clean molybdenum (110) surface, reaction NH2* → NH* + H* (ligand's decomposition on a metal; following NH3 → NH2* + H), periodic surface cell, 1.12 nm² by r2SCAN+rVV10 (remark: not checked against measurements) => energy of reaction -0.96 eV, ΔE to the best-site product found -1.05 eV
dissociation of adsorbed CH$_{3}$C(CH$_{2}$)C(CH$_{2}$)(CH$_{3}$)O into adsorbed CH$_{3}$C(CH$_{2}$)(O)C(CH$_{2}$)CH$_{2}$ and H on Ru(10$\bar{1}$1) by r2SCAN+rVV10//rev-vdW-DF2 (remark: not checked against measurements) => ΔE of reaction with adsorbates at infinite separation -0.60 eV
methylated amorphous SiO2 (a model of SiOCH), with 2.8 Si-CH3 and 1.4 OH per nm², reaction Ru(tmm)(CO)3 → Ru(tmm)(CO)2* + CO (Ru(tmm)(CO)3 = tricarbonyl(trimethylenemethane)ruthenium) at a full inhibitor layer of acetic acid (bound by AcOH + OH* → C2H3O2* + H2O; 0.7 per nm²), 1.45 nm² cell by ωB97M-V//r2SCAN+rVV10 (remark: not checked against measurements; one patch of a glass that a learned potential made; the slab may have a lower form) => adsorbed-product state energy with respect to the isolated reactants 0.59 eV, net reaction energy with reactants and products at infinite separation 0.75 eV